Calculated properties

HSE06-D3(BJ)//r2SCAN+rVV10 predicts that the reaction Si-H* + Sb(OEt)3 → Si-Sb(OEt)2* + EtOH (ligand exchange on a hydrogen-ended surface) on H-covered Si(100)-(2×1) at 1 ML (one H per dimer atom) (1.18 nm² supercell) (remark: not checked against measurements) has an activation barrier relative to the adsorbed state of 0.84 eV, a ΔE‡ measured from the infinitely separated reactants of 0.02 eV and an E_a,rev (from adsorbed products) of 0.18 eV.

rev-vdW-DF2//r2SCAN+rVV10 predicts that the ligand transfer F* + HCOOH → HCOO* + HF, which hands HCOO to a top Al atom (originally bonded to 4 F and 2 O) on amorphous AlOF (1.39 nm² cell) (remark: r2SCAN+rVV10 missed its lab check on barriers; a higher saddle may lie on the way; one site of one small amorphous model; other bonds change too; the barrier may be largely the molecule's release from another site; the starting site has a lower form) has an activation barrier relative to the adsorbed state of 2.32 eV.

RPBE//r2SCAN+rVV10 gives the reaction N-H* + MnCp2 → N-Mn(C5H5)* + CpH (first ligand exchange) on β-Si3N4(0001) surface with 6.0 NH2/nm² and 6.0 NH/nm² (1.50 nm² supercell) (remark: r2SCAN+rVV10 missed its lab check on barriers) an activation barrier relative to the adsorbed state of 1.23 eV, a ΔE‡ measured from the infinitely separated reactants of 1.75 eV, an E_a,rev (from adsorbed products) of 0.45 eV and a maximum uphill energy along the full pathway through desorption, from any state to any later one of 1.75 eV.

PBE0-D3(BJ) on r2SCAN+rVV10 geometries predicts that the reaction Si-O + HBr → Si-Br + H-O of one molecule with one Si-O bond in MgSiO3 in the amorphous state (at one 1.64 Å bond between the attacked Si (bonded to 4 O) and the leaving O (bonded to 1 Si and 2 Mg, at 116° and 134° to the bond), selected for its low transition state) (remark: barely checked against measurements; a learned potential made the glass; other bonds change too; probably about 0.2 eV too low, to judge by coupled cluster on molecules; the search is unsure in glasses with a metal; the highest of 2 saddles; includes the molecule's move from another atom, where it may react more easily; next to no barrier is left with zero-point energy; a higher saddle may lie on the way) has a reaction barrier measured from the molecule's most stable state beside the bond of 0.04 eV.